DFT results

Q: What does DFT (r2SCAN) give for Ge₅La₅Si₂ (C2/m)?
A: The ratio of the second-greatest to the greatest of the three principal plasma energies is 0.92, the share of sunlight that a flat surface absorbs is 46 %, the transmittance of daylight through a film 10 nm thick is 23 %, the plasmonic quality −ε1/ε2 at 800 nm is 0.00, the reflectance at 800 nm is 53 % and the contrast of the reflectance between polarisations at 800 nm is 12 points.

Q: What does DFT (r2SCAN) give for FeLa₆Sn₂ (Fm3̄m)?
A: The ratio of the second-greatest to the greatest of the three principal plasma energies is 1, the share of sunlight that a flat surface absorbs is 45 %, the transmittance of daylight through a film 10 nm thick is 22 %, the plasmonic quality −ε1/ε2 at 633 nm is 0.00, the reflectance at 633 nm is 48 % and the contrast of the reflectance between polarisations at 633 nm is 0 points.

Q: What does DFT (r2SCAN) give for Ca3Pt4Zn7 (C2/m)?
A: The ratio of the second-greatest to the greatest of the three principal plasma energies is 0.72, the share of sunlight that a flat surface absorbs is 31 %, the transmittance of daylight through a film 10 nm thick is 32 %, the plasmonic quality −ε1/ε2 at 633 nm is 0.97, the reflectance at 633 nm is 72 % and the contrast of the reflectance between polarisations at 633 nm is 4 points.

Q: What does DFT (r2SCAN) give for Au₃Ta (P4/mmm)?
A: The ratio of the second-greatest to the greatest of the three principal plasma energies is 1, the share of sunlight that a flat surface absorbs is 34 %, the transmittance of daylight through a film 10 nm thick is 31 %, the plasmonic quality −ε1/ε2 at 633 nm is 0.57, the reflectance at 633 nm is 63 % and the contrast of the reflectance between polarisations at 633 nm is 9 points.

Q: What does DFT (r2SCAN) give for HfCoSi (Pnma)?
A: The ratio of the second-greatest to the greatest of the three principal plasma energies is 0.97, the share of sunlight that a flat surface absorbs is 48 %, the transmittance of daylight through a film 10 nm thick is 23 %, the plasmonic quality −ε1/ε2 at 633 nm is 0.00, the reflectance at 633 nm is 51 % and the contrast of the reflectance between polarisations at 633 nm is 4 points.

Q: What does r2SCAN+rVV10 give for In₃Se₂Te₂ (C2/m)?
A: The ratio of the second-greatest to the greatest of the three principal plasma energies is 0.97, the share of sunlight that a flat surface absorbs is 61 %, the transmittance of daylight through a film 10 nm thick is 47 %, the plasmonic quality −ε1/ε2 at 633 nm is 0.00, the reflectance at 633 nm is 33 % and the contrast of the reflectance between polarisations at 633 nm is 5 points.

Task: estimate the DFT (r2SCAN) result for CoGa₅Hf (P4/mmm).
Answer: ratio of the second-greatest to the greatest of the three principal plasma energies 1, share of sunlight that a flat surface absorbs 42 %, transmittance of daylight through a film 200 nm thick 0.00 %, plasmonic quality −ε1/ε2 at 555 nm 0.00, reflectance at 555 nm 46 % and contrast of the reflectance between polarisations at 555 nm 14 points

Q: What does DFT (r2SCAN) give for PtScSr (P4/nmm)?
A: The ratio of the second-greatest to the greatest of the three principal plasma energies is 1, the share of sunlight that a flat surface absorbs is 49 %, the transmittance of daylight through a film 10 nm thick is 44 %, the plasmonic quality −ε1/ε2 at 633 nm is 0.42, the reflectance at 633 nm is 58 % and the contrast of the reflectance between polarisations at 633 nm is 2 points.